Calculated properties

r2SCAN meta-GGA predicts that monoclinic Sc₁₂C₅N (C2/m) has a G-modulus of 40 GPa and an elastic modulus (E) of 104 GPa. r2SCAN+rVV10 predicts that triclinic Cd₈Zn₃RhTe₁₂ (P1) has a bulk modulus B_0 of 46 GPa. r2SCAN meta-GGA predicts that interstitial Se in ZrGe2 (Cmcm) has a relaxation volume of one Se interstitial of 27.9 Å³ and a total magnetic moment of the cell with one extra Se atom relative to the pristine cell of 0.00 μB. r2SCAN meta-GGA gives an orthorhombic Sc₃Ag₄Al₄(100) slab (Immm) a surface energy γ of 0.99 J/m2. HSE06 hybrid DFT predicts that GaAlSb2 (P-4m2) has a calculated VBM–CBM gap of 1.10 eV. r2SCAN meta-GGA gives monoclinic CaGd₂Te₄ (P2/m) an enthalpy of formation of -1.72 eV atom⁻¹. r2SCAN+rVV10 predicts that tetragonal Lu₄SiS₃ (I4/mmm) has a G-modulus of 68 GPa and an elastic modulus (E) of 165 GPa. HSE06 hybrid DFT predicts that monoclinic Ba₆Y₂Ga₄O₁₅ (P2/c) has a calculated lowest direct bandgap of 5.38 eV, a bandgap calculated with spin–orbit coupling (SOC) of 5.36 eV, a calculated density of 5.76 g/cm^3 and an E_compound − E_competing phases of -8 meV atom⁻¹.